## α-cristobalite SiO2(101) with 4.9 single silanols per nm², band of the O-H stretch of OH bonded to Hf and Si (one mode per cell) at the reacting site after the step O-Hf(NEtMe)(OH)2* + H2O → O-Hf(OH)3* + HNEtMe (earlier: Hf(NEtMe)4 binds at O-H and loses NEtMe as HNEtMe, then H2O replaces the grafted group's NEtMe with OH, releasing HNEtMe (twice)), 1.6 nm² cell
GGA-PBEsol results
remark: not checked against measurements; the product may have lower forms
integrated IR absorption intensity per cell, polarised along the surface normal: 20 km/mol